Computed values

Pb5S3SeTe(11-20) surface in R3m, 6.4 Å thick film by PBE (remark: doubtful: it includes the strain energy of another functional's geometry) => surface energy 0.4 J/m²
TaVO5(010) surface in P21/m, 9.3 Å thick film by r²SCANh => CBM depth below vacuum 4.8 eV
RuFeBr6 in R3, sheet, 1 layer by rev-vdW-DF2 (remark: doubtful) => average distance from each atom to its closest neighbor 2.503 Å, out-of-plane distance between the outermost atoms 2.878 Å, a-axis lattice constant 6.370 Å
Ti2AlN3 in P-1 by optB88-vdW => density of states within about 0.4 eV of the Fermi energy 0.279 states/eV per atom
MnCoNi6 in P4/mmm by LDA (VWN) => calculated E_gap 0.0 eV
GaAlO3 in R32, Sn dopant on a Ga site, on 1 of 8 sublattice sites by PBEsol => a-axis lattice constant 4.953 Å, cell parameter along the c axis 13.30 Å, mean distance between the dopant and its 6 nearest neighbours 2.160 Å, relative change in mean atomic volume 2.978 %
ScHO2 in Cmc21, N dopant on an O site (3-fold site), dopant: N, 6.25% by rev-vdW-DF2 => net spin magnetisation per cell 0.999 μ_B
BaPbZr2O6 in Pmm2, neutral O vacancy (6-fold site), 30-atom cell, μi = μi(pure element) by SevenNet-0 (machine-learned potential) => formation energy E_f 5.5 eV
Cu3Al2, (001) surface slab, film thickness ca. 10 Å, Miller indices {103} in the underlying tetragonal lattice, Sn substitution at the outermost Al positions by r2SCAN => electron work function 4.5 eV
Hf3Ge2(100) surface in P4/mbm, 3.6 Å thick film by PBE => density of states within about 0.2 eV of the Fermi energy 1.430 states/eV per atom
Bi2SSeTe in R3m, isolated sheet, 2-layer slab by PBE+D3(BJ) (remark: doubtful) => CBM depth below vacuum 4.4 eV
NaAlSi in P4/nmm by LDA => formation enthalpy -0.1 eV per atom
HfSnGe3SiN8 in Pm by PBE (remark: doubtful) => hole effective mass (harmonic mean over directions) 2.256 mₑ
NbWS2Te2 in Cm, isolated sheet, 2-layer slab by rev-vdW-DF2 => density of states within about 0.2 eV of the Fermi energy 0.745 states/eV per atom
HfFeSi(010) surface in Pnma, 3.9 Å thick film by PET-OMat-S (machine-learned potential) => surface energy 2.3 J/m²
Zr4CN3 in Pm-3m by PBEsol => bulk modulus B 263 GPa
zinc blende GaN(110) surface in F-43m, 4.8 Å thick film by r2SCAN => E_vac − E_VBM 5.8 eV [lab value: GaN (P63mc): ionisation energy 7.5 eV (p-type; sum of electron affinity and band gap)]
1T-HfSe2, isolated sheet, 2-layer slab by rev-vdW-DF2 => electron effective mass 0.32 mₑ
B2 TiFe(110) surface, 6.2 Å thick film by PBEsol (remark: doubtful) => density of states within about 0.2 eV of the Fermi energy 1.097 states/eV per atom
wurtzite InP(11-20) surface in P63mc, 14.7 Å thick film by Vashishta (force field) => surface energy 0.5 J/m² [lab value: InP (F-43m): surface energy 0.86 J/m² (single crystal, (110) face, indentation bend fracture)]
Cd5S4Se(11-20) surface in R3m, 4.2 Å thick film by PBEsol => surface energy 0.3 J/m²
SrZrO2(11-20) surface in R3m, 7.3 Å thick film by WC (remark: doubtful: it includes the strain energy of another functional's geometry) => surface energy 0.5 J/m²
AlGa3P2As2 in Pm by GFN1-xTB (tight binding) => volume 23 Å3/atom
Ta2VC3 in P-3m1, (10-10) surface, 5.4 Å film by revPBE (remark: doubtful: it includes the strain energy of another functional's geometry) => surface energy 3.2 J/m²